Relaxed structures from a DFT study of interstitial B at the Si core of the basal 30° Shockley partial in SiC (P63mc)

They can include metastable forms and reference structures, such as a clean host or a free molecule. Learned potentials proposed many of the starting structures, and made any amorphous part.

The defect in the perfect supercell (BC448Si448, net moment 1 μB), relaxed in r2SCAN:
897
Lattice="18.6574 -20.1532 -1.5388 18.6574 20.1532 1.5388 0 0 12.3107" pbc="T T T"
Si 18.749 -20.038 -1.391
Si 17.763 -17.607 0.029
C 17.769 -15.727 0.008
Si 15.989 -15.111 0.002
Si 21.327 -15.108 0.009
C 15.991 -13.225 0.001
C 21.324 -13.223 0.004
Si 14.214 -12.595 0
Si 19.547 -12.592 0.003
Si 24.877 -12.595 0.002
C 14.215 -10.701 0
C 19.546 -10.699 0.001
C 24.876 -10.701 0.001
Si 10.662 -10.078 0
Si 15.992 -10.076 0.001
Si 21.323 -10.075 0.002
Si 26.652 -10.078 0
C 10.662 -8.19 0
C 15.992 -8.188 0.001
C 21.322 -8.188 0.001
C 26.652 -8.19 -0.001
Si 7.109 -7.56 0
Si 12.439 -7.558 0
Si 17.769 -7.557 0.001
Si 23.099 -7.557 0
Si 28.428 -7.559 -0.002
C 7.109 -5.664 0.002
C 12.439 -5.663 0.001
C 17.769 -5.662 0
C 23.099 -5.663 -0.001
C 28.428 -5.664 -0.003
Si 5.334 -5.041 0.002
Si 10.663 -5.04 0.001
Si 15.992 -5.039 0.001
Si 21.322 -5.039 0
Si 26.651 -5.04 -0.002
Si 31.975 -5.046 -0.003
C 5.334 -3.152 0.005
C 10.663 -3.151 0.002
C 15.993 -3.151 0.001
C 21.322 -3.15 -0.001
C 26.651 -3.151 -0.002
C 31.972 -3.155 0
Si 3.563 -2.521 0.015
Si 8.888 -2.52 0.004
Si 14.216 -2.52 0.001
Si 19.546 -2.519 0
Si 24.875 -2.519 -0.002
Si 30.197 -2.521 -0.002
C 3.555 -0.628 0.026
C 8.886 -0.626 0.005
C 14.216 -0.625 0.002
C 19.546 -0.624 0
C 24.877 -0.625 -0.002
C 30.212 -0.626 -0.003
Si 5.34 0 0.01
Si 10.664 -0.001 0.003
Si 15.993 -0.001 0.001
Si 21.323 -0.001 -0.001
C 15.104 -15.742 1.538
C 20.435 -15.735 1.546
Si 18.659 -15.107 1.548
C 13.327 -13.228 1.538
C 18.658 -13.222 1.543
C 23.989 -13.225 1.542
Si 16.88 -12.594 1.54
Si 22.212 -12.593 1.543
C 11.55 -10.702 1.539
C 16.881 -10.7 1.54
C 22.211 -10.699 1.541
Si 13.327 -10.077 1.539
Si 18.657 -10.075 1.54
Si 23.988 -10.076 1.54
C 7.997 -8.19 1.539
C 13.327 -8.189 1.539
C 18.657 -8.188 1.54
C 23.987 -8.188 1.539
C 29.316 -8.191 1.537
Si 9.774 -7.559 1.539
Si 15.104 -7.557 1.54
Si 20.434 -7.557 1.539
Si 25.763 -7.558 1.538
C 9.774 -5.664 1.54
C 15.104 -5.663 1.54
C 20.433 -5.662 1.539
C 25.763 -5.664 1.537
C 31.091 -5.667 1.537
Si 7.999 -5.04 1.541
Si 13.328 -5.039 1.54
Si 18.657 -5.039 1.539
Si 23.986 -5.039 1.538
Si 29.314 -5.041 1.537
C 8 -3.151 1.542
C 13.328 -3.151 1.54
C 18.657 -3.15 1.539
C 23.987 -3.15 1.537
C 29.314 -3.152 1.537
Si 6.226 -2.52 1.545
Si 11.552 -2.52 1.541
Si 16.881 -2.519 1.54
Si 22.21 -2.519 1.538
Si 27.538 -2.52 1.537
Si 32.855 -2.523 1.539
C 6.224 -0.625 1.548
C 11.551 -0.625 1.542
C 16.881 -0.625 1.54
C 22.211 -0.624 1.538
C 27.543 -0.626 1.536
C 32.904 -0.63 1.522
Si 8.001 0 1.544
Si 13.328 -0.001 1.541
Si 18.658 -0.001 1.539
Si 23.988 -0.001 1.537
Si 29.32 -0.001 1.534
Si 34.685 -0.004 1.548
C 7.999 1.888 1.544
C 13.328 1.887 1.54
C 18.658 1.888 1.538
C 23.988 1.888 1.537
C 29.32 1.887 1.536
C 34.662 1.881 1.533
Si 4.453 2.527 1.548
Si 9.775 2.519 1.542
Si 15.104 2.518 1.539
Si 20.434 2.519 1.538
Si 25.764 2.519 1.536
Si 31.095 2.518 1.535
C 4.445 4.418 1.545
C 9.773 4.413 1.541
C 15.104 4.413 1.539
C 20.434 4.414 1.537
C 25.765 4.413 1.537
C 31.096 4.412 1.538
Si 7.997 5.037 1.542
Si 13.327 5.036 1.539
Si 18.657 5.037 1.538
Si 23.988 5.037 1.537
Si 29.318 5.036 1.537
C 7.996 6.926 1.541
C 13.326 6.925 1.539
C 18.657 6.926 1.537
C 23.988 6.926 1.537
C 29.319 6.925 1.538
Si 11.549 7.555 1.539
Si 16.881 7.556 1.537
Si 22.211 7.557 1.537
Si 27.542 7.556 1.538
C 11.548 9.45 1.538
C 16.881 9.452 1.536
C 22.211 9.453 1.537
C 27.543 9.451 1.538
Si 13.325 10.072 1.537
Si 18.657 10.075 1.536
Si 23.989 10.074 1.538
C 13.323 11.96 1.536
C 18.656 11.969 1.533
C 23.989 11.964 1.539
Si 15.098 12.586 1.537
Si 20.429 12.603 1.536
C 15.096 14.479 1.538
C 20.422 14.515 1.535
Si 18.644 15.135 1.515
Si 16.747 17.541 1.503
C 18.661 -18.254 1.553
Si 20.442 -17.628 1.554
C 0.936 -0.603 1.616
Si 2.703 0.018 1.581
C 2.677 1.899 1.553
C 18.672 17.117 1.563
Si 17.767 -17.625 3.088
C 17.768 -15.734 3.084
Si 15.991 -15.114 3.079
Si 21.325 -15.112 3.085
C 15.992 -13.226 3.078
C 21.323 -13.225 3.082
Si 14.215 -12.595 3.078
Si 19.547 -12.592 3.081
Si 24.877 -12.595 3.081
C 14.215 -10.701 3.078
C 19.546 -10.699 3.08
C 24.876 -10.701 3.079
Si 10.662 -10.078 3.077
Si 15.992 -10.076 3.079
Si 21.323 -10.075 3.079
Si 26.653 -10.078 3.079
C 10.662 -8.19 3.078
C 15.992 -8.188 3.078
C 21.322 -8.188 3.079
C 26.652 -8.19 3.077
Si 7.109 -7.559 3.077
Si 12.439 -7.558 3.078
Si 17.769 -7.557 3.078
Si 23.099 -7.557 3.078
Si 28.428 -7.56 3.076
C 7.109 -5.664 3.079
C 12.439 -5.663 3.079
C 17.769 -5.663 3.078
C 23.098 -5.663 3.077
C 28.427 -5.665 3.075
Si 5.334 -5.041 3.08
Si 10.663 -5.04 3.079
Si 15.992 -5.039 3.078
Si 21.322 -5.039 3.077
Si 26.651 -5.04 3.076
Si 31.978 -5.044 3.076
C 5.341 -3.152 3.085
C 10.664 -3.151 3.08
C 15.993 -3.151 3.078
C 21.322 -3.15 3.077
C 26.651 -3.151 3.076
C 31.98 -3.154 3.077
Si 3.573 -2.516 3.093
Si 8.889 -2.52 3.081
Si 14.216 -2.519 3.079
Si 19.545 -2.519 3.077
Si 24.875 -2.519 3.076
Si 30.203 -2.521 3.075
C 3.577 -0.622 3.105
C 8.888 -0.625 3.083
C 14.216 -0.625 3.079
C 19.546 -0.624 3.077
C 24.877 -0.625 3.075
C 30.216 -0.626 3.069
C 35.559 -0.628 3.082
Si 0.016 0.017 3.124
Si 5.349 0.002 3.093
Si 10.665 -0.001 3.081
Si 15.993 -0.001 3.079
Si 21.323 -0.001 3.077
Si 26.654 -0.001 3.074
Si 31.996 -0.002 3.068
C 5.338 1.89 3.087
C 10.663 1.887 3.081
C 15.993 1.888 3.078
C 21.323 1.888 3.076
C 26.653 1.888 3.075
C 31.988 1.885 3.072
Si 7.114 2.521 3.084
Si 12.44 2.518 3.079
Si 17.77 2.518 3.077
Si 23.1 2.519 3.076
Si 28.43 2.517 3.074
Si 33.764 2.515 3.077
C 7.109 4.415 3.082
C 12.438 4.413 3.078
C 17.769 4.413 3.076
C 23.099 4.414 3.076
C 28.43 4.412 3.076
Si 5.334 5.041 3.084
Si 10.662 5.037 3.079
Si 15.992 5.037 3.077
Si 21.323 5.037 3.076
Si 26.653 5.037 3.076
Si 31.983 5.036 3.077
C 10.661 6.925 3.079
C 15.992 6.926 3.077
C 21.323 6.927 3.076
C 26.654 6.925 3.076
Si 8.884 7.556 3.079
Si 14.215 7.556 3.077
Si 19.546 7.557 3.075
Si 24.877 7.556 3.076
Si 30.207 7.556 3.077
C 8.883 9.451 3.078
C 14.216 9.451 3.076
C 19.546 9.454 3.074
C 24.877 9.451 3.076
Si 10.66 10.074 3.077
Si 15.993 10.075 3.075
Si 21.322 10.078 3.074
Si 26.654 10.075 3.077
C 15.994 11.966 3.075
C 21.32 11.972 3.073
Si 12.435 12.591 3.076
Si 17.77 12.602 3.069
Si 23.1 12.596 3.076
C 17.77 14.514 3.063
C 23.098 14.492 3.078
Si 15.98 15.096 3.08
Si 21.324 15.12 3.082
C 15.977 16.988 3.093
C 21.34 17.009 3.094
Si 19.58 17.652 3.132
C 18.658 -18.264 4.624
Si 20.436 -17.632 4.626
C 15.103 -15.739 4.616
C 20.434 -15.738 4.623
Si 18.658 -15.112 4.622
C 13.327 -13.227 4.616
C 18.658 -13.224 4.62
C 23.988 -13.227 4.62
Si 16.88 -12.594 4.618
Si 22.212 -12.595 4.62
C 11.55 -10.702 4.616
C 16.88 -10.701 4.617
C 22.211 -10.701 4.619
Si 13.327 -10.077 4.617
Si 18.657 -10.076 4.618
Si 23.988 -10.077 4.618
C 7.997 -8.19 4.616
C 13.327 -8.189 4.617
C 18.657 -8.188 4.617
C 23.987 -8.189 4.617
C 29.317 -8.191 4.615
Si 9.774 -7.559 4.617
Si 15.104 -7.558 4.617
Si 20.434 -7.557 4.617
Si 25.763 -7.559 4.616
C 9.775 -5.664 4.618
C 15.104 -5.663 4.617
C 20.433 -5.662 4.616
C 25.762 -5.664 4.615
C 31.092 -5.666 4.614
Si 7.999 -5.04 4.618
Si 13.328 -5.04 4.618
Si 18.657 -5.038 4.617
Si 23.986 -5.039 4.615
Si 29.315 -5.041 4.614
C 8.003 -3.152 4.621
C 13.328 -3.151 4.618
C 18.657 -3.15 4.617
C 23.986 -3.15 4.615
C 29.317 -3.152 4.613
Si 6.23 -2.52 4.623
Si 11.552 -2.52 4.619
Si 16.881 -2.519 4.617
Si 22.21 -2.519 4.615
Si 27.539 -2.52 4.614
Si 32.871 -2.523 4.615
C 0.9 -0.623 4.64
C 6.229 -0.625 4.63
C 11.551 -0.625 4.62
C 16.881 -0.625 4.617
C 22.211 -0.625 4.615
C 27.544 -0.626 4.612
C 32.876 -0.628 4.609
Si 2.675 0.004 4.636
Si 8.003 0 4.625
Si 13.328 -0.001 4.619
Si 18.658 -0.001 4.616
Si 23.987 -0.001 4.614
Si 29.321 -0.001 4.609
Si 34.649 -0.001 4.617
C 2.67 1.891 4.629
C 8 1.888 4.623
C 13.328 1.887 4.618
C 18.658 1.888 4.616
C 23.988 1.888 4.614
C 29.32 1.887 4.612
C 34.651 1.887 4.616
Si 4.447 2.522 4.626
Si 9.776 2.519 4.62
Si 15.104 2.518 4.617
Si 20.434 2.519 4.615
Si 25.764 2.519 4.614
Si 31.095 2.518 4.612
C 4.444 4.415 4.622
C 9.774 4.413 4.619
C 15.104 4.413 4.616
C 20.434 4.414 4.615
C 25.765 4.413 4.614
C 31.096 4.412 4.614
Si 7.998 5.038 4.62
Si 13.327 5.036 4.617
Si 18.657 5.037 4.615
Si 23.988 5.037 4.615
Si 29.318 5.036 4.615
C 7.996 6.926 4.619
C 13.326 6.925 4.616
C 18.657 6.926 4.614
C 23.988 6.926 4.615
C 29.319 6.925 4.615
Si 11.549 7.556 4.617
Si 16.881 7.556 4.615
Si 22.211 7.558 4.614
Si 27.542 7.556 4.615
C 11.549 9.45 4.616
C 16.881 9.452 4.614
C 22.211 9.454 4.613
C 27.543 9.451 4.616
Si 13.325 10.072 4.615
Si 18.657 10.077 4.612
Si 23.989 10.075 4.615
C 13.325 11.961 4.614
C 18.657 11.97 4.609
C 23.988 11.964 4.615
Si 15.101 12.59 4.616
Si 20.434 12.597 4.614
C 15.099 14.484 4.617
C 20.434 14.494 4.616
Si 18.66 15.118 4.614
C 18.662 17.007 4.63
Si 16.888 17.632 4.626
C 30.206 -0.626 6.149
C 35.54 -0.626 6.149
Si 31.982 -0.002 6.147
Si 17.767 12.593 6.149
C 17.767 14.488 6.146
Si 17.763 -17.629 6.158
C 17.768 -15.738 6.16
Si 15.991 -15.114 6.156
Si 21.323 -15.115 6.161
C 15.992 -13.227 6.156
C 21.322 -13.227 6.159
Si 14.215 -12.596 6.155
Si 19.546 -12.594 6.158
Si 24.877 -12.596 6.158
C 14.215 -10.701 6.156
C 19.546 -10.7 6.157
C 24.876 -10.702 6.157
Si 10.662 -10.078 6.155
Si 15.992 -10.077 6.156
Si 21.323 -10.076 6.157
Si 26.652 -10.078 6.156
C 10.662 -8.19 6.156
C 15.992 -8.189 6.156
C 21.322 -8.188 6.156
C 26.651 -8.19 6.154
Si 7.109 -7.56 6.155
Si 12.439 -7.558 6.156
Si 17.769 -7.557 6.156
Si 23.099 -7.557 6.155
Si 28.428 -7.559 6.153
C 7.11 -5.664 6.156
C 12.439 -5.664 6.156
C 17.769 -5.663 6.156
C 23.098 -5.663 6.154
C 28.426 -5.665 6.151
Si 5.334 -5.041 6.156
Si 10.663 -5.04 6.157
Si 15.992 -5.039 6.156
Si 21.322 -5.039 6.155
Si 26.65 -5.04 6.153
Si 31.981 -5.041 6.152
C 5.338 -3.152 6.159
C 10.664 -3.151 6.158
C 15.993 -3.151 6.156
C 21.322 -3.15 6.155
C 26.65 -3.151 6.151
C 31.984 -3.153 6.153
Si 3.565 -2.519 6.159
Si 8.889 -2.52 6.16
Si 14.216 -2.52 6.157
Si 19.546 -2.519 6.155
Si 24.874 -2.519 6.153
Si 30.206 -2.521 6.152
C 3.56 -0.624 6.173
C 8.887 -0.625 6.164
C 14.216 -0.625 6.157
C 19.546 -0.624 6.155
C 24.876 -0.625 6.152
Si -0.001 0.001 6.162
Si 5.337 0 6.166
Si 10.664 -0.001 6.16
Si 15.993 -0.001 6.156
Si 21.323 -0.001 6.154
Si 26.653 -0.001 6.151
C 5.333 1.888 6.164
C 10.663 1.887 6.159
C 15.993 1.888 6.156
C 21.323 1.888 6.154
C 26.653 1.888 6.152
C 31.983 1.887 6.151
Si 7.111 2.518 6.161
Si 12.44 2.518 6.157
Si 17.77 2.518 6.155
Si 23.1 2.518 6.153
Si 28.431 2.518 6.151
Si 33.758 2.519 6.152
C 7.108 4.413 6.159
C 12.438 4.413 6.156
C 17.769 4.413 6.154
C 23.1 4.413 6.153
C 28.43 4.413 6.153
Si 5.332 5.038 6.16
Si 10.662 5.036 6.157
Si 15.992 5.036 6.154
Si 21.323 5.037 6.154
Si 26.653 5.037 6.153
Si 31.983 5.037 6.154
C 10.661 6.925 6.156
C 15.992 6.925 6.154
C 21.323 6.926 6.153
C 26.654 6.926 6.154
Si 8.884 7.556 6.157
Si 14.215 7.555 6.155
Si 19.546 7.556 6.152
Si 24.877 7.556 6.154
Si 30.207 7.556 6.155
C 14.215 9.45 6.154
C 8.884 9.451 6.156
C 19.546 9.452 6.151
C 24.877 9.451 6.153
Si 10.66 10.074 6.155
Si 15.991 10.073 6.154
Si 21.323 10.075 6.152
Si 26.654 10.075 6.155
C 15.991 11.962 6.152
C 21.323 11.965 6.152
Si 12.435 12.592 6.153
Si 23.1 12.594 6.154
C 23.101 14.49 6.156
Si 15.989 15.112 6.154
Si 21.326 15.115 6.157
C 15.992 17.001 6.156
C 21.328 17.005 6.161
Si 19.55 17.636 6.165
C 18.657 -18.266 7.699
Si 20.434 -17.639 7.701
C 15.103 -15.74 7.695
C 20.434 -15.743 7.701
Si 18.658 -15.114 7.698
C 13.327 -13.227 7.694
C 18.658 -13.226 7.697
C 23.988 -13.228 7.697
Si 16.88 -12.596 7.695
Si 22.212 -12.594 7.697
C 11.55 -10.702 7.694
C 16.881 -10.701 7.695
C 22.211 -10.7 7.696
Si 13.327 -10.078 7.694
Si 18.657 -10.076 7.695
Si 23.988 -10.077 7.695
C 7.997 -8.19 7.694
C 13.327 -8.189 7.695
C 18.657 -8.188 7.695
C 23.987 -8.188 7.694
C 29.316 -8.191 7.692
Si 9.774 -7.559 7.695
Si 15.104 -7.558 7.695
Si 20.434 -7.557 7.695
Si 25.763 -7.558 7.693
C 9.774 -5.664 7.695
C 15.104 -5.663 7.695
C 20.434 -5.663 7.694
C 25.763 -5.664 7.692
C 31.089 -5.668 7.687
Si 7.999 -5.04 7.695
Si 13.328 -5.04 7.695
Si 18.657 -5.039 7.694
Si 23.986 -5.039 7.693
Si 29.313 -5.041 7.689
C 7.999 -3.151 7.698
C 13.328 -3.151 7.696
C 18.657 -3.15 7.694
C 23.987 -3.15 7.692
C 29.311 -3.152 7.686
Si 6.225 -2.52 7.698
Si 11.552 -2.52 7.697
Si 16.881 -2.519 7.695
Si 22.21 -2.519 7.693
Si 27.537 -2.52 7.689
Si 32.878 -2.523 7.692
C 0.887 -0.635 7.691
C 6.215 -0.626 7.708
C 11.552 -0.625 7.698
C 16.881 -0.625 7.695
C 22.211 -0.624 7.693
C 27.539 -0.626 7.689
C 32.866 -0.627 7.685
Si 2.66 0 7.709
Si 7.996 -0.001 7.702
Si 13.328 -0.001 7.697
Si 18.658 -0.001 7.694
Si 23.988 -0.001 7.692
Si 29.314 -0.001 7.688
Si 34.637 0.001 7.676
C 2.665 1.886 7.704
C 7.996 1.887 7.7
C 13.328 1.887 7.696
C 18.658 1.888 7.694
C 23.988 1.888 7.692
C 29.318 1.887 7.69
C 34.647 1.89 7.69
Si 4.442 2.519 7.7
Si 9.774 2.518 7.698
Si 15.104 2.518 7.695
Si 20.434 2.519 7.693
Si 25.765 2.518 7.691
Si 31.093 2.519 7.69
C 4.442 4.413 7.699
C 9.773 4.412 7.696
C 15.104 4.413 7.694
C 20.435 4.414 7.692
C 25.765 4.413 7.692
C 31.095 4.413 7.693
Si 7.996 5.036 7.698
Si 13.327 5.036 7.695
Si 18.658 5.036 7.693
Si 23.988 5.037 7.692
Si 29.318 5.036 7.692
C 7.995 6.925 7.696
C 13.326 6.924 7.694
C 18.658 6.925 7.692
C 23.988 6.926 7.692
C 29.319 6.925 7.693
Si 11.549 7.556 7.695
Si 16.881 7.554 7.692
Si 22.212 7.556 7.692
Si 27.542 7.556 7.693
C 16.881 9.448 7.691
C 11.549 9.45 7.694
C 22.212 9.451 7.691
C 27.542 9.451 7.693
Si 13.326 10.073 7.693
Si 18.657 10.071 7.69
Si 23.989 10.074 7.692
C 13.325 11.962 7.691
C 18.657 11.959 7.687
C 23.989 11.963 7.693
Si 15.101 12.592 7.691
Si 20.434 12.592 7.691
C 15.102 14.489 7.691
C 20.434 14.488 7.692
Si 18.655 15.107 7.686
C 18.656 16.996 7.683
Si 16.878 17.631 7.704
Si 17.761 -17.628 9.227
C 17.769 -15.738 9.238
Si 15.99 -15.115 9.235
Si 21.325 -15.111 9.236
C 15.992 -13.227 9.234
C 21.323 -13.225 9.236
Si 14.215 -12.596 9.233
Si 19.546 -12.593 9.235
Si 24.877 -12.596 9.235
C 14.215 -10.702 9.233
C 19.546 -10.7 9.234
C 24.876 -10.701 9.234
Si 10.662 -10.078 9.233
Si 15.992 -10.077 9.234
Si 21.323 -10.076 9.234
Si 26.653 -10.078 9.233
C 10.662 -8.19 9.233
C 15.992 -8.189 9.234
C 21.322 -8.188 9.234
C 26.652 -8.19 9.232
Si 7.11 -7.56 9.233
Si 12.439 -7.558 9.234
Si 17.769 -7.557 9.234
Si 23.099 -7.557 9.233
Si 28.428 -7.56 9.231
C 7.11 -5.665 9.234
C 12.439 -5.663 9.234
C 17.769 -5.663 9.233
C 23.098 -5.663 9.232
C 28.427 -5.664 9.23
Si 5.335 -5.044 9.233
Si 10.663 -5.04 9.235
Si 15.992 -5.039 9.234
Si 21.322 -5.039 9.233
Si 26.651 -5.04 9.231
Si 31.974 -5.046 9.224
C 5.336 -3.153 9.236
C 10.663 -3.151 9.236
C 15.993 -3.151 9.234
C 21.322 -3.15 9.232
C 26.651 -3.151 9.23
C 31.965 -3.157 9.218
Si 3.567 -2.522 9.226
Si 8.887 -2.52 9.237
Si 14.216 -2.519 9.235
Si 19.546 -2.519 9.233
Si 24.875 -2.519 9.231
Si 30.195 -2.521 9.223
C 8.885 -0.626 9.239
C 14.216 -0.625 9.235
C 19.546 -0.624 9.233
C 24.876 -0.625 9.231
C 30.201 -0.626 9.226
C 35.526 -0.615 9.211
Si 5.324 -0.001 9.248
Si 10.663 -0.002 9.237
Si 15.993 -0.001 9.234
Si 21.323 -0.001 9.232
Si 26.653 -0.001 9.23
Si 31.975 -0.002 9.22
Si 37.296 0.007 9.204
C 5.328 1.886 9.242
C 10.662 1.887 9.236
C 15.993 1.887 9.233
C 21.323 1.888 9.232
C 26.653 1.887 9.23
C 31.983 1.887 9.229
Si 7.108 2.517 9.239
Si 12.44 2.517 9.235
Si 17.77 2.518 9.233
Si 23.1 2.518 9.231
Si 28.43 2.517 9.23
Si 33.759 2.521 9.227
C 7.106 4.412 9.237
C 12.438 4.412 9.234
C 17.769 4.413 9.232
C 23.1 4.413 9.231
C 28.431 4.412 9.231
Si 5.331 5.037 9.237
Si 10.661 5.036 9.235
Si 15.992 5.036 9.232
Si 21.323 5.037 9.231
Si 26.653 5.036 9.231
Si 31.983 5.037 9.232
C 10.661 6.925 9.234
C 15.992 6.924 9.232
C 21.323 6.926 9.231
C 26.654 6.925 9.232
Si 8.884 7.556 9.235
Si 14.214 7.554 9.232
Si 19.546 7.555 9.231
Si 24.877 7.556 9.231
Si 30.207 7.557 9.232
C 14.213 9.447 9.231
C 8.883 9.45 9.233
C 19.546 9.45 9.23
C 24.877 9.451 9.231
Si 10.66 10.074 9.232
Si 15.99 10.068 9.229
Si 21.323 10.072 9.23
Si 26.654 10.074 9.232
C 15.989 11.954 9.227
C 21.324 11.961 9.229
Si 12.434 12.591 9.229
Si 17.763 12.583 9.223
Si 23.101 12.592 9.231
C 17.76 14.472 9.215
C 23.102 14.488 9.233
Si 15.989 15.119 9.23
Si 21.326 15.108 9.229
C 21.332 16.999 9.23
Si 19.555 17.621 9.202
C 3.531 -0.629 9.261
C 16.002 17.008 9.253
Si 34.627 0.007 10.735
Si 18.656 15.079 10.739
C 18.669 16.95 10.706
C 18.664 -18.218 10.788
Si 20.461 -17.61 10.787
C 15.105 -15.743 10.774
C 20.438 -15.728 10.78
Si 18.658 -15.109 10.777
C 13.327 -13.228 10.772
C 18.658 -13.223 10.774
C 23.988 -13.227 10.774
Si 16.88 -12.593 10.773
Si 22.212 -12.594 10.775
C 11.55 -10.702 10.772
C 16.881 -10.7 10.773
C 22.211 -10.7 10.773
Si 13.327 -10.077 10.772
Si 18.657 -10.076 10.773
Si 23.988 -10.077 10.773
C 7.997 -8.19 10.772
C 13.327 -8.189 10.772
C 18.657 -8.188 10.773
C 23.987 -8.188 10.772
C 29.316 -8.191 10.77
Si 9.774 -7.559 10.772
Si 15.104 -7.558 10.772
Si 20.434 -7.557 10.772
Si 25.763 -7.558 10.771
C 9.774 -5.664 10.773
C 15.104 -5.663 10.773
C 20.434 -5.662 10.772
C 25.763 -5.663 10.77
C 31.091 -5.667 10.768
Si 7.998 -5.04 10.774
Si 13.328 -5.039 10.773
Si 18.657 -5.039 10.772
Si 23.986 -5.039 10.771
Si 29.314 -5.041 10.769
C 7.998 -3.152 10.775
C 13.328 -3.151 10.774
C 18.657 -3.15 10.772
C 23.987 -3.15 10.77
C 29.314 -3.151 10.768
Si 6.223 -2.521 10.777
Si 11.552 -2.52 10.774
Si 16.881 -2.519 10.773
Si 22.21 -2.519 10.771
Si 27.538 -2.52 10.769
Si 32.832 -2.532 10.756
C 0.818 -0.661 10.789
C 6.218 -0.627 10.78
C 11.551 -0.626 10.775
C 16.881 -0.625 10.773
C 22.211 -0.625 10.771
C 27.542 -0.626 10.77
C 32.861 -0.635 10.756
Si 2.658 -0.004 10.815
Si 7.997 -0.001 10.778
Si 13.328 -0.001 10.774
Si 18.658 -0.001 10.772
Si 23.988 -0.001 10.77
Si 29.318 -0.001 10.768
C 2.656 1.881 10.786
C 7.997 1.887 10.777
C 13.328 1.887 10.773
C 18.658 1.888 10.771
C 23.988 1.888 10.77
C 29.319 1.886 10.769
C 34.649 1.887 10.771
Si 4.442 2.516 10.781
Si 9.774 2.518 10.774
Si 15.104 2.518 10.772
Si 20.434 2.519 10.771
Si 25.765 2.518 10.77
Si 31.094 2.518 10.769
C 4.44 4.411 10.777
C 9.773 4.413 10.774
C 15.104 4.413 10.772
C 20.435 4.414 10.77
C 25.765 4.413 10.77
C 31.096 4.412 10.771
Si 7.996 5.036 10.775
Si 13.327 5.035 10.772
Si 18.658 5.036 10.771
Si 23.988 5.037 10.77
Si 29.318 5.036 10.771
C 7.995 6.925 10.774
C 13.326 6.924 10.772
C 18.657 6.926 10.77
C 23.988 6.926 10.77
C 29.319 6.925 10.771
Si 11.549 7.555 10.772
Si 16.88 7.555 10.77
Si 22.211 7.557 10.77
Si 27.542 7.556 10.771
C 11.548 9.449 10.771
C 16.88 9.45 10.769
C 22.211 9.452 10.771
C 27.542 9.451 10.771
Si 13.324 10.07 10.77
Si 18.657 10.073 10.769
Si 23.989 10.073 10.77
C 13.322 11.958 10.768
C 18.656 11.963 10.767
C 23.989 11.962 10.771
Si 15.098 12.583 10.762
Si 20.437 12.586 10.767
C 15.091 14.473 10.755
C 20.438 14.479 10.768
Si 16.915 17.647 10.832
Si 19.584 17.538 12.18
C 35.588 -0.658 12.252
Si 26.653 -0.001 12.308
Si 31.991 -0.002 12.302
C 5.332 1.887 12.319
C 10.662 1.887 12.313
C 15.993 1.888 12.311
C 21.323 1.888 12.309
C 26.654 1.888 12.308
C 31.986 1.885 12.308
Si 7.111 2.517 12.316
Si 12.44 2.518 12.312
Si 17.77 2.518 12.31
Si 23.1 2.518 12.309
Si 28.431 2.518 12.308
Si 33.761 2.513 12.31
C 7.107 4.412 12.314
C 12.438 4.413 12.312
C 17.769 4.413 12.31
C 23.1 4.413 12.309
C 28.43 4.412 12.309
Si 5.332 5.039 12.315
Si 10.661 5.036 12.312
Si 15.992 5.036 12.31
Si 21.323 5.037 12.309
Si 26.653 5.037 12.309
Si 31.984 5.036 12.31
C 10.661 6.925 12.312
C 15.992 6.925 12.31
C 21.323 6.926 12.309
C 26.654 6.925 12.309
Si 8.884 7.556 12.312
Si 14.215 7.555 12.31
Si 19.546 7.556 12.309
Si 24.877 7.556 12.309
Si 30.207 7.556 12.31
C 14.214 9.45 12.309
C 8.883 9.451 12.311
C 19.546 9.452 12.308
C 24.877 9.451 12.31
Si 10.66 10.073 12.31
Si 15.991 10.072 12.308
Si 21.322 10.075 12.31
Si 26.654 10.074 12.31
C 15.989 11.963 12.306
C 21.322 11.967 12.311
Si 12.435 12.591 12.307
Si 17.766 12.593 12.305
Si 23.102 12.59 12.31
C 17.759 14.498 12.295
C 23.105 14.484 12.312
Si 15.962 15.08 12.292
Si 21.333 15.096 12.305
C 15.925 16.952 12.286
C 21.346 16.988 12.311
B 18.225 18.619 13.1
